Calculated properties

compound & case & method & remark & result \\
\hline
short-circuited Ru/wz-Al0.67Sc0.33N/Ru heterostructure with all layers (0001)-oriented & 8 cation planes thick, ordered alloy with zigzag chains of the rarer cation, hcp Ru strained to fit the film, abrupt single-domain model, at the interface that the polarization points toward & r²SCAN+rVV10 & not checked against measurements & d_int (last cation plane of the film to first plane of the electrode) 2.54 Å; vertical buckling in the electrode's terminating layer at the interface 0.18 Å; Bader charge per unit area of the electrode half nearer the interface -4.23 e/nm²; avg. Bader charge, outermost film N -2.20 e; largest outward offset of the film's N from its terminal cation layer -0.44 Å \\
a shorted capacitor of tetragonal (P4mm) PbTiO3 (001) between Ag(001) electrodes & 17 cation planes thick, ending in PbO, fcc Ag strained to fit the film, abrupt single-domain model, at the interface that the polarization points away from & r²SCAN+rVV10 & not checked against measurements; the electrode is strained by up to 5.0% & d_int (last cation plane of the film to first plane of the electrode) 2.69 Å; vertical buckling in the electrode's terminating layer at the interface 0.36 Å; Bader charge per unit area of the electrode half nearer the interface 1.54 e/nm²; avg. Bader charge, outermost film O -1.22 e; largest outward offset of the film's O from its terminal cation layer 0.32 Å \\
WN/o-Hf0.5Zr0.5O2/WN stack in short circuit ((001)-oriented Pca2_1 film, N-terminated (0001) electrodes) & 8 cation planes thick, ordered alloy, NiAs-type WN strained to fit the film, abrupt single-domain model, polarization counted from cubic fluorite, at the interface that the polarization points away from & r²SCAN+rVV10 & not checked against measurements; the electrode is strained by up to 7.2%; the relaxation didn't fully converge; an electrode reconstructed & d_int (last cation plane of the film to first plane of the electrode) 3.81 Å; vertical buckling in the electrode's terminating layer at the interface 0.22 Å; Bader charge per unit area of the electrode half nearer the interface 2.50 e/nm²; avg. Bader charge, outermost film O -1.24 e; largest outward offset of the film's O from its terminal cation layer 1.29 Å \\
shorted parallel-plate capacitor made of (0001)-oriented WZ AlN and (111)-oriented, silicon-terminated NiSi2 electrodes & 8 cation planes thick, fluorite-type NiSi2 strained to fit the film, abrupt single-domain model, at the interface that the polarization points away from & r²SCAN+rVV10 & not checked against measurements; the electrode is strained by up to 5.8%; an electrode reconstructed & d_int (last cation plane of the film to first plane of the electrode) 2.39 Å; vertical buckling in the electrode's terminating layer at the interface 0.02 Å; Bader charge per unit area of the electrode half nearer the interface 6.08 e/nm²; avg. Bader charge, outermost film N -2.31 e; largest outward offset of the film's N from its terminal cation layer 0.65 Å \\
a shorted capacitor of wurtzite GaN (0001) between Al(111) electrodes & 8 cation planes thick, fcc Al strained to fit the film, single domain, at the interface that the polarization points away from & r²SCAN+rVV10 & not checked against measurements; an electrode reconstructed; an interface reacted & d_int (last cation plane of the film to first plane of the electrode) 3.15 Å; vertical buckling in the electrode's terminating layer at the interface 2.45 Å; Bader charge per unit area of the electrode half nearer the interface 31.44 e/nm²; avg. Bader charge, outermost film N -2.41 e; largest outward offset of the film's N from its terminal cation layer 3.89 Å \\
orthorhombic (Pca2_1) ZrO2(001) ferroelectric capacitor with W(110) electrodes at zero bias & 8 cation planes thick, bcc W strained to fit the film, abrupt single-domain model, polarization counted from cubic fluorite, at the interface that the polarization points toward & r²SCAN+rVV10 & not checked against measurements & d_int (last cation plane of the film to first plane of the electrode) 2.56 Å; vertical buckling in the electrode's terminating layer at the interface 0.33 Å; Bader charge per unit area of the electrode half nearer the interface -0.02 e/nm²; avg. Bader charge, outermost film O -1.26 e; largest outward offset of the film's O from its terminal cation layer 0.94 Å \\
wurtzite-phase Al0.86Sc0.14N(0001) layer between two copper (111) contacts held at the same potential & 8 cation planes thick, ordered alloy with zigzag chains of the rarer cation, fcc Cu strained to fit the film, abrupt single-domain model, at the interface that the polarization points away from & r²SCAN+rVV10 & not checked against measurements & d_int (last cation plane of the film to first plane of the electrode) 2.51 Å; vertical buckling in the electrode's terminating layer at the interface 0.46 Å; Bader charge per unit area of the electrode half nearer the interface 2.95 e/nm²; avg. Bader charge, outermost film N -2.06 e; largest outward offset of the film's N from its terminal cation layer 0.69 Å \\
a shorted capacitor of wurtzite GaN (0001) between C-ended TiC(111) electrodes & 8 cation planes thick, rock-salt TiC strained to fit the film, single domain, at the interface that the polarization points toward & r²SCAN+rVV10 & not checked against measurements; an interface reacted; the film reconstructed here & d_int (last cation plane of the film to first plane of the electrode) 1.16 Å; vertical buckling in the electrode's terminating layer at the interface 0.00 Å; Bader charge per unit area of the electrode half nearer the interface 10.06 e/nm²; avg. Bader charge, outermost film N -1.55 e; largest outward offset of the film's N from its terminal cation layer 2.44 Å \\
wurtzite-phase Al0.67Sc0.33N(0001) layer between two platinum (111) contacts held at the same potential & 8 cation planes thick, ordered alloy with zigzag chains of the rarer cation, fcc Pt strained to fit the film, abrupt single-domain model, at the interface that the polarization points away from & r²SCAN+rVV10 & not checked against measurements & d_int (last cation plane of the film to first plane of the electrode) 2.58 Å; vertical buckling in the electrode's terminating layer at the interface 0.40 Å; Bader charge per unit area of the electrode half nearer the interface 0.66 e/nm²; avg. Bader charge, outermost film N -1.82 e; largest outward offset of the film's N from its terminal cation layer 0.51 Å \\
a shorted capacitor of polar (Pca21) HfO2 (111) between Ru(0001) electrodes & 4 cation planes thick, hcp Ru strained to fit the film, abrupt single-domain model, polarization counted from cubic fluorite, at the interface that the polarization points toward & r²SCAN+rVV10 & not checked against measurements & d_int (last cation plane of the film to first plane of the electrode) 2.79 Å; vertical buckling in the electrode's terminating layer at the interface 0.16 Å; Bader charge per unit area of the electrode half nearer the interface -0.83 e/nm²; avg. Bader charge, outermost film O -1.27 e; largest outward offset of the film's O from its terminal cation layer 0.78 Å \\
orthorhombic (Pca2_1) Hf0.5Zr0.5O2(001) ferroelectric capacitor with W(110) electrodes at zero bias & 8 cation planes thick, ordered alloy, bcc W strained to fit the film, abrupt single-domain model, polarization counted from cubic fluorite, with 1/2 N added for each outermost cation at its top interface, polarized away from the top interface, at the interface that the polarization points away from & r²SCAN+rVV10 & not checked against measurements & d_int (last cation plane of the film to first plane of the electrode) 2.96 Å; vertical buckling in the electrode's terminating layer at the interface 0.21 Å; Bader charge per unit area of the electrode half nearer the interface 7.55 e/nm²; avg. Bader charge, outermost film N -1.43 e; avg. Bader charge, outermost film O -1.23 e; largest outward offset of the film's N from its terminal cation layer 1.80 Å \\
a shorted capacitor of tetragonal (P4mm) BaTiO3 (001) between RuO2-ended SrRuO3(001) electrodes & 17 cation planes thick, ending in BaO, cubic perovskite SrRuO3 strained to fit the film, abrupt single-domain model, with Pb in place of all the outermost cations at its top interface, polarized away from the top interface, at the interface that the polarization points away from & r²SCAN+rVV10 & not checked against measurements & d_int (last cation plane of the film to first plane of the electrode) 2.10 Å; vertical buckling in the electrode's terminating layer at the interface 0.06 Å; Bader charge per unit area of the electrode half nearer the interface -0.65 e/nm²; avg. Bader charge, outermost film O -1.13 e; largest outward offset of the film's O from its terminal cation layer 0.11 Å \\
metal-ferroelectric-metal stack of (001)-oriented P4mm PbTiO3 and Pd(001) electrodes at zero bias & 16 cation planes thick, ending in TiO2 below and PbO above, fcc Pd strained to fit the film, abrupt single-domain model, polarized away from the top interface, at the interface that the polarization points away from & r²SCAN+rVV10 & not checked against measurements & d_int (last cation plane of the film to first plane of the electrode) 2.53 Å; vertical buckling in the electrode's terminating layer at the interface 0.32 Å; Bader charge per unit area of the electrode half nearer the interface 0.73 e/nm²; avg. Bader charge, outermost film O -1.15 e; largest outward offset of the film's O from its terminal cation layer 0.30 Å \\
metal-ferroelectric-metal stack of (001)-oriented P4mm KNbO3 and V(001) electrodes at zero bias & 17 cation planes thick, ending in NbO2, bcc V strained to fit the film, abrupt single-domain model, at the interface that the polarization points away from & r²SCAN+rVV10 & not checked against measurements; the electrode is strained by up to 5.8% & d_int (last cation plane of the film to first plane of the electrode) 2.09 Å; vertical buckling in the electrode's terminating layer at the interface 0.01 Å; Bader charge per unit area of the electrode half nearer the interface 3.57 e/nm²; avg. Bader charge, outermost film O -1.27 e; largest outward offset of the film's O from its terminal cation layer 0.12 Å \\
orthorhombic (Pca2_1) HfO2(001) ferroelectric capacitor with V(110) electrodes at zero bias & 8 cation planes thick, bcc V strained to fit the film, abrupt single-domain model, polarization counted from cubic fluorite, at the interface that the polarization points toward & r²SCAN+rVV10 & not checked against measurements & d_int (last cation plane of the film to first plane of the electrode) 2.45 Å; vertical buckling in the electrode's terminating layer at the interface 0.47 Å; Bader charge per unit area of the electrode half nearer the interface 3.15 e/nm²; avg. Bader charge, outermost film O -1.35 e; largest outward offset of the film's O from its terminal cation layer 1.12 Å \\
shorted parallel-plate capacitor made of (0001)-oriented WZ AlN and (111)-oriented, titanium-terminated TiC electrodes & 8 cation planes thick, rock-salt TiC strained to fit the film, abrupt single-domain model, at the interface that the polarization points away from & r²SCAN+rVV10 & not checked against measurements & d_int (last cation plane of the film to first plane of the electrode) 2.62 Å; vertical buckling in the electrode's terminating layer at the interface 0.00 Å; Bader charge per unit area of the electrode half nearer the interface 5.62 e/nm²; avg. Bader charge, outermost film N -2.27 e; largest outward offset of the film's N from its terminal cation layer 0.59 Å \\
metal-ferroelectric-metal stack of (001)-oriented P4mm PbTiO3 and Pt(001) electrodes at zero bias & 17 cation planes thick, ending in TiO2, fcc Pt strained to fit the film, abrupt single-domain model, with Zr in place of all the outermost cations at its top interface, polarized toward the top interface, at the interface that the polarization points toward & r²SCAN+rVV10 & not checked against measurements & d_int (last cation plane of the film to first plane of the electrode) 2.38 Å; vertical buckling in the electrode's terminating layer at the interface 0.00 Å; Bader charge per unit area of the electrode half nearer the interface -3.81 e/nm²; avg. Bader charge, outermost film O -1.29 e; largest outward offset of the film's O from its terminal cation layer -0.69 Å \\
a shorted capacitor of wurtzite Al0.67Sc0.33N (0001) between Rh(110) electrodes & 8 cation planes thick, ordered alloy with zigzag chains of the rarer cation, fcc Rh strained to fit the film, abrupt single-domain model, at the interface that the polarization points away from & r²SCAN+rVV10 & not checked against measurements; the electrode is strained by up to 5.0% & d_int (last cation plane of the film to first plane of the electrode) 2.38 Å; vertical buckling in the electrode's terminating layer at the interface 0.12 Å; Bader charge per unit area of the electrode half nearer the interface 1.08 e/nm²; avg. Bader charge, outermost film N -1.89 e; largest outward offset of the film's N from its terminal cation layer 0.63 Å \\
a shorted capacitor of tetragonal (P4mm) BaTiO3 (001) between Ni-ended NiAl(001) electrodes & 16 cation planes thick, ending in TiO2 below and BaO above, CsCl-type NiAl strained to fit the film, abrupt single-domain model, polarized toward the top interface, reached by spontaneous reversal from the opposite polarity, at the interface that the polarization points away from & r²SCAN+rVV10 & not checked against measurements & d_int (last cation plane of the film to first plane of the electrode) 2.01 Å; vertical buckling in the electrode's terminating layer at the interface 0.00 Å; Bader charge per unit area of the electrode half nearer the interface 1.88 e/nm²; avg. Bader charge, outermost film O -1.22 e; largest outward offset of the film's O from its terminal cation layer 0.12 Å \\
polar orthorhombic Hf0.5Zr0.5O2(001) thin film (space group Pca2_1) with rhodium (001) top and bottom electrodes shorted together & 8 cation planes thick, ordered alloy, fcc Rh strained to fit the film, abrupt single-domain model, polarization counted from cubic fluorite, at the interface that the polarization points away from & r²SCAN+rVV10 & not checked against measurements; the electrode is strained by up to 6.2%; an electrode reconstructed & d_int (last cation plane of the film to first plane of the electrode) 2.83 Å; vertical buckling in the electrode's terminating layer at the interface 0.07 Å; Bader charge per unit area of the electrode half nearer the interface 1.66 e/nm²; avg. Bader charge, outermost film O -1.14 e; largest outward offset of the film's O from its terminal cation layer 1.26 Å \\
shorted parallel-plate capacitor made of (0001)-oriented WZ Al0.75Y0.25N and (111)-oriented, silicon-terminated CoSi2 electrodes & 8 cation planes thick, ordered alloy with zigzag chains of the rarer cation, fluorite-type CoSi2 strained to fit the film, abrupt single-domain model, at the interface that the polarization points away from & r²SCAN+rVV10 & not checked against measurements; an electrode reconstructed & d_int (last cation plane of the film to first plane of the electrode) 2.35 Å; vertical buckling in the electrode's terminating layer at the interface 0.06 Å; Bader charge per unit area of the electrode half nearer the interface 5.02 e/nm²; avg. Bader charge, outermost film N -2.23 e; largest outward offset of the film's N from its terminal cation layer 0.71 Å \\
a shorted capacitor of polar (Pca21) Hf0.5Zr0.5O2 (111) between Ru(0001) electrodes & 6 cation planes thick, ordered alloy, at +2% biaxial strain, hcp Ru strained to fit the film, abrupt single-domain model, polarization counted from cubic fluorite, at the interface that the polarization points toward & r²SCAN+rVV10 & not checked against measurements & d_int (last cation plane of the film to first plane of the electrode) 2.77 Å; vertical buckling in the electrode's terminating layer at the interface 0.16 Å; Bader charge per unit area of the electrode half nearer the interface -0.68 e/nm²; avg. Bader charge, outermost film O -1.27 e; largest outward offset of the film's O from its terminal cation layer 0.77 Å \\
a shorted capacitor of monoclinic (P21/c) ZrO2 (001) between Mo(110) electrodes & 8 cation planes thick, clamped to the polar phase's lattice, twofold axis a along the polar phase's long axis, bcc Mo strained to fit the film, abrupt single-domain model, at the narrower of its two interfaces & r²SCAN+rVV10 & not checked against measurements & d_int (last cation plane of the film to first plane of the electrode) 2.74 Å; vertical buckling in the electrode's terminating layer at the interface 0.52 Å; Bader charge per unit area of the electrode half nearer the interface 1.62 e/nm²; avg. Bader charge, outermost film O -1.28 e; largest outward offset of the film's O from its terminal cation layer 1.31 Å \\
a shorted capacitor of polar (Pca21) Hf0.5Zr0.5O2 (001) between Mo(110) electrodes & 8 cation planes thick, ordered alloy, bcc Mo strained to fit the film, abrupt single-domain model, polarization counted from cubic fluorite, with W in place of all the outermost cations and 1 O added for each outermost cation at its top interface, polarized toward the top interface, at the interface that the polarization points toward & r²SCAN+rVV10 & not checked against measurements & d_int (last cation plane of the film to first plane of the electrode) 2.56 Å; vertical buckling in the electrode's terminating layer at the interface 0.30 Å; Bader charge per unit area of the electrode half nearer the interface 6.21 e/nm²; avg. Bader charge, outermost film O -1.06 e; largest outward offset of the film's O from its terminal cation layer 1.41 Å \\